Calculated properties

Compound, Symmetry, Case, Method, Remark, Result
ScMoC2, -, "slab cut parallel to the (11-20) plane, slab thickness of about 8 Å, indexed in the ordered cell, Sc atoms nearest the surface replaced with Hf", PBEsol, -, mean distance to the closest neighbouring atom 2.021 Å; distance between the outermost atomic planes 6.349 Å; substituent–host NN distance in the slab 2.172 Å
Ba2Pt2Al(10-11) slab, R-3m, film 15.0 angstroms in thickness, r2SCAN, "doubtful: the cells may differ in a second way, such as a distortion that only some of them made, so their differences needn't come from the stated change", mean distance to the closest neighbouring atom 2.761 Å; extent of the slab's atomic coordinates along the surface normal 13.47 Å
YNi4P2(001) slab, P42/mnm, film 8.9 angstroms in thickness, r2SCAN, -, mean distance to the closest neighbouring atom 2.314 Å; extent of the slab's atomic coordinates along the surface normal 7.352 Å; shortest nearest-neighbor distance 2.180 Å
Sc2InN(001) slab, Cmcm, film 9.0 angstroms in thickness, r2SCAN, -, mean distance to the closest neighbouring atom 2.368 Å; extent of the slab's atomic coordinates along the surface normal 7.456 Å; shortest nearest-neighbor distance 2.142 Å
cotunnite HfO2(010) slab, Pnma, film 9.9 angstroms in thickness, HSE06, -, mean distance to the closest neighbouring atom 2.056 Å; extent of the slab's atomic coordinates along the surface normal 10.00 Å; shortest nearest-neighbor distance 1.963 Å
Co2CuAl2(110) slab, I4/mmm, film 6.0 angstroms in thickness, PBEsol, -, mean distance to the closest neighbouring atom 2.402 Å; extent of the slab's atomic coordinates along the surface normal 4.274 Å; shortest nearest-neighbor distance 2.308 Å
PtNi2Cu3(0001) slab, R-3m, film 18.8 angstroms in thickness, r2SCAN, -, mean distance to the closest neighbouring atom 2.533 Å; extent of the slab's atomic coordinates along the surface normal 16.75 Å; shortest nearest-neighbor distance 2.525 Å
Sc4ZrRu5, P4/mmm, "(110) surface, 9.0 Å film", r2SCAN, -, mean distance to the closest neighbouring atom 2.704 Å; extent of the slab's atomic coordinates along the surface normal 6.806 Å; shortest nearest-neighbor distance 2.672 Å
Sc5AuAl4, P4/mmm, "(110) surface, 4.8 Å film", r2SCAN, -, mean distance to the closest neighbouring atom 2.865 Å; extent of the slab's atomic coordinates along the surface normal 3.243 Å; shortest nearest-neighbor distance 2.742 Å
Sc2Te3(001) slab, Fddd, film 12.2 angstroms in thickness, HSE06, -, mean distance to the closest neighbouring atom 2.840 Å; extent of the slab's atomic coordinates along the surface normal 10.49 Å; shortest nearest-neighbor distance 2.772 Å
FeGa2Al6(10-10) slab, P-62m, film 6.1 angstroms in thickness, r2SCAN, -, mean distance to the closest neighbouring atom 2.533 Å; extent of the slab's atomic coordinates along the surface normal 4.414 Å; shortest nearest-neighbor distance 2.449 Å
Pu2TaRh9(0001) slab, P-3m1, film 13.6 angstroms in thickness, r2SCAN, -, mean distance to the closest neighbouring atom 2.715 Å; extent of the slab's atomic coordinates along the surface normal 11.62 Å; shortest nearest-neighbor distance 2.657 Å